Computed values

According to PET-MAD-S 1.6 (machine-learned potential), WC-type MoP (ε_[1-100] = +0.8%, uniaxial) has an E_strained − E_unstrained of 0.918 meV per atom and a uniaxial stress (tension positive) of 2.416 GPa.

At the DFT (PBEsol) level, tetragonal InGa2N3 (I-4m2) (ε_[001] = -1.5%, uniaxial) shows an E_strained − E_unstrained of 1.187 meV per atom and a uniaxial stress (tension positive) of -1.917 GPa.

According to mBEEF, orthorhombic KAlSeTe (I212121) (ε_[010] = +2.4%, uniaxial) has an E_strained − E_unstrained of 2.305 meV per atom and a uniaxial stress (tension positive) of 0.945 GPa.

According to r2SCAN meta-GGA, trigonal Cs2ZrCl6 (P-3m1) (ε_[1-100] = +1%, uniaxial) has an E_strained − E_unstrained of 0.241 meV per atom and a uniaxial stress (tension positive) of 0.241 GPa.

According to r²SCAN+rVV10, tetragonal NaIn3P2Te2 (P-4m2) (under biaxial strain of -1% in the (001) plane) has an E_strained − E_unstrained of 1.225 meV per atom and a mean biaxial stress (tension positive) of -0.643 GPa.

At the vdW-DF-cx level, hexagonal SrMgAl4 (P6/mmm) (ε_[11-20] = +2%, uniaxial) (remark: doubtful: the k-mesh, or the interpolation on it, may be too coarse) shows an E_strained − E_unstrained of 1.239 meV per atom and a uniaxial stress (tension positive) of 1.280 GPa.

According to DFT (PBEsol), cubic ordered Mg0.75Hg0.25S (P-43m) (ε_[001] = -0.75%, uniaxial) has an E_strained − E_unstrained of 0.108 meV per atom and a uniaxial stress (tension positive) of -0.196 GPa.

At the PET-OMat-S (machine-learned potential) level, RhPd5 (P4/mmm) (-2% biaxial strain in the (100) plane) shows an E_strained − E_unstrained of 9.142 meV per atom and a mean biaxial stress (tension positive) of -4.875 GPa.

At the vdW-DF level, full-Heusler NbFe2Al (Fm-3m) (under biaxial strain of +2% in the (110) plane, other dimensions fixed) shows an E_strained − E_unstrained of 14.04 meV per atom and a mean biaxial stress (tension positive) of 8.137 GPa.

At the DFT (PBEsol) level, tetragonal Ga3NP2 (I-4m2) (ε_[001] = -1%, uniaxial) shows an E_strained − E_unstrained of 0.616 meV per atom and a uniaxial stress (tension positive) of -0.994 GPa.

According to SG4, triclinic GaB4As3PSb (P1) (ε_[100] = -1.6%, uniaxial) has an E_strained − E_unstrained of 2.276 meV per atom and a uniaxial stress (tension positive) of -2.909 GPa.

At the DFT (PBEsol) level, tetragonal ordered Mg0.25Hg0.25Zn0.5Se (P-4m2) (under biaxial strain of -3% in the (001) plane) shows an E_strained − E_unstrained of 8.510 meV per atom and a mean biaxial stress (tension positive) of -1.884 GPa.